Computed values

r2SCAN run on non-crystalline InGaZnO₄, O atom (bonded to 2 In, 1 Ga and 1 Zn; 2.79 Å from the defect) at interstitial H (charge +1; as a hydroxyl; nearest metals Zn at 2.2 Å, Zn at 2.4 Å, Zn at 2.7 Å, In at 2.7 Å and In at 2.9 Å) (remark: such values missed their lab check; a learned potential made the glass) finished: quadrupole coupling C_Q of ¹⁷O = -3.52 MHz, field-gradient asymmetry η = 0.83